hexagonal La2O3 [P-3m1], Bi on La's site
functional: DD-RSH-CAM
remark: this charge state isn't settled
distance from the Bi atom to its nearest neighbour, O (charge -4): 2.40 Å
displacement of the Bi atom from the lattice site (charge -4): 0.80 Å

ferroelectric orthorhombic ZrO2, Bi substitutional on Zr
functional: DD-RSH-CAM
distance from the Bi atom to its nearest neighbour, O (charge +1): 2.04 Å
displacement of the Bi atom from the lattice site (charge +1): 0.06 Å
distance from the Bi atom to its nearest neighbour, O (charge -1): 2.19 Å
displacement of the Bi atom from the lattice site (charge -1): 0.10 Å

sinoite (Si2ON2), Bi substitutional on Si
functional: HSE06
distance from the Bi atom to its nearest neighbour, O (charge +1): 1.96 Å
displacement of the Bi atom from the lattice site (charge +1): 0.16 Å
distance from the Bi atom to its nearest neighbour, O (charge 0): 2.10 Å
displacement of the Bi atom from the lattice site (charge 0): 0.41 Å
distance from the Bi atom to its nearest neighbour, N (charge -1): 2.15 Å
displacement of the Bi atom from the lattice site (charge -1): 0.63 Å

rutile TiO2 [P42/mnm], Bi on Ti's site
functional: DD-RSH-CAM
distance from the Bi atom to its nearest neighbour, O (charge +1): 2.05 Å
displacement of the Bi atom from the lattice site (charge +1): 0.00 Å
distance from the Bi atom to its nearest neighbour, O (charge -1): 2.21 Å
displacement of the Bi atom from the lattice site (charge -1): 0.00 Å

ZnInGaO4 [R3m], Bi on Zn's site
functional: HSE06
distance from the Bi atom to its nearest neighbour, O (charge +3): 2.00 Å
displacement of the Bi atom from the lattice site (charge +3): 0.08 Å
distance from the Bi atom to its nearest neighbour, O (charge +2): 2.10 Å
displacement of the Bi atom from the lattice site (charge +2): 0.01 Å
distance from the Bi atom to its nearest neighbour, O (charge +1): 2.19 Å
displacement of the Bi atom from the lattice site (charge +1): 0.03 Å

magnesium oxide (MgO) [#225], Bi substitutional on Mg
functional: DD-RSH-CAM
distance from the Bi atom to its nearest neighbour, O (charge +3): 2.05 Å
displacement of the Bi atom from the lattice site (charge +3): 0.00 Å
distance from the Bi atom to its nearest neighbour, O (charge +2): 2.16 Å
displacement of the Bi atom from the lattice site (charge +2): 0.01 Å
distance from the Bi atom to its nearest neighbour, O (charge +1): 2.25 Å
displacement of the Bi atom from the lattice site (charge +1): 0.00 Å

lead zirconium titanium oxide (Pb2ZrTiO6) [#160], Bi substitutional on Pb, Wyckoff 3a site, 9-fold coordinated by O, mean neighbour distance 2.77 Å
functional: HSE06
remark: this charge state isn't settled
distance from the Bi atom to its nearest neighbour, O (charge -1): 2.24 Å
displacement of the Bi atom from the lattice site (charge -1): 0.28 Å

rutile SnO2 [#136], Bi substitutional on Sn
functional: HSE06
remark: this charge state isn't settled
distance from the Bi atom to its nearest neighbour, O (charge +1): 2.07 Å
displacement of the Bi atom from the lattice site (charge +1): 0.00 Å
distance from the Bi atom to its nearest neighbour, O (charge -1): 2.23 Å
displacement of the Bi atom from the lattice site (charge -1): 0.00 Å

ferroelectric orthorhombic HfO2, Bi substitutional on Hf
functional: DD-RSH-CAM
distance from the Bi atom to its nearest neighbour, O (charge +1): 2.03 Å
displacement of the Bi atom from the lattice site (charge +1): 0.04 Å
distance from the Bi atom to its nearest neighbour, O (charge -1): 2.17 Å
displacement of the Bi atom from the lattice site (charge -1): 0.10 Å